Calculated properties

formula & symmetry & theory & result \\
\hline
CrNi$_3$Rh$_2$ & C2/m & DFT-r2SCAN & E$_{hull}$ 106 meV/atom; cohesion energy 4.69 eV atom⁻¹; DOS at E$_F$ 1.23 per eV per atom; band value of the electronic specific heat coefficient 17.34 mJ/(mol K²); D$_{calc}$ 9.88 g cm⁻³ \\
PbSb$_2$Po$_4$ & R$\bar{3}$m & r2SCAN+rVV10 & E$_{hull}$ 7 meV/atom; energy of formation including the spin-orbit interaction -0.046 eV atom⁻¹ \\
ZnIn$_5$ & Cmmm & DFT-r2SCAN & E$_{hull}$ 76 meV/atom \\
Rb$_3$Ag$_2$CuCl$_8$ & C2/m & r2SCAN+rVV10 & E$_{hull}$ 63 meV/atom; cohesion energy 3.04 eV atom⁻¹; D$_{calc}$ 3.51 g cm⁻³ \\
Cs$_6$TlTe$_4$ & P6$_3$mc & r2SCAN+rVV10 & E$_{hull}$ 11 meV/atom; cohesion energy 2.67 eV atom⁻¹; D$_{calc}$ 4.68 g cm⁻³; energy of formation including the spin-orbit interaction -1.112 eV atom⁻¹ \\
In$_5$Sn$_2$Bi & Pbam & DFT-r2SCAN & E$_{hull}$ 86 meV/atom \\
CuIn$_5$ & P4/mmm & DFT-r2SCAN & E$_{hull}$ 92 meV/atom \\
Ti$_5$Mn$_4$Pt & P4/mmm & DFT-r2SCAN & E$_{hull}$ 31 meV/atom \\
Sm$_3$GaC & Pm$\bar{3}$m & DFT-r2SCAN & E$_{hull}$ 17 meV/atom \\
CaIn$_6$Bi & Cmmm & DFT-r2SCAN & E$_{hull}$ 108 meV/atom \\
Ti$_2$MnIn & P4/mmm & DFT-r2SCAN & E$_{hull}$ 62 meV/atom \\
TiNbO$_4$ & I$\bar{4}$m2 & r2SCAN+U & E$_{hull}$ 34 meV/atom; DOS at E$_F$ 0.22 per eV per atom; band value of the electronic specific heat coefficient 3.06 mJ/(mol K²); D$_{calc}$ 4.52 g cm⁻³ \\
Y$_2$ScC$_2$ & C2/m & DFT-r2SCAN & E$_{hull}$ 73 meV/atom; cohesion energy 5.93 eV atom⁻¹; D$_{calc}$ 4.32 g cm⁻³ \\
In$_3$Sn & Immm & DFT-r2SCAN & E$_{hull}$ 84 meV/atom \\
LaCeCd$_2$As$_2$O$_2$ & P4mm & DFT-r2SCAN & E$_{hull}$ 0.0 meV/atom \\
GdNb2O6 & P-1 & DFT-r2SCAN & E$_{hull}$ 87 meV/atom; cohesion energy 6.89 eV atom⁻¹; D$_{calc}$ 5.88 g cm⁻³ \\
NiIn$_5$ & Pmma & DFT-r2SCAN & E$_{hull}$ 38 meV/atom \\
Cs$_2$La$_{10}$Os$_2$Br$_{17}$ & C2/m & r2SCAN+rVV10 & E$_{hull}$ 0.0 meV/atom; cohesion energy 4.64 eV atom⁻¹; D$_{calc}$ 4.98 g cm⁻³; energy of formation including the spin-orbit interaction -1.857 eV atom⁻¹ \\
BaNiN & P4/mmm & DFT-r2SCAN & E$_{hull}$ 12 meV/atom \\
ScP$_5$ & P2$_1$/m & DFT-r2SCAN & E$_{hull}$ 44 meV/atom \\
Ti$_3$Mn$_5$B$_2$ & P4/mbm & DFT-r2SCAN & E$_{hull}$ 77 meV/atom \\
Mg4In5Sn2 & P2/m & DFT-r2SCAN & E$_{hull}$ 64 meV/atom \\
SmFeC2 & Amm2 & DFT-r2SCAN & E$_{hull}$ 5 meV/atom \\
VCuZn & Cmme & DFT-r2SCAN & E$_{hull}$ 67 meV/atom \\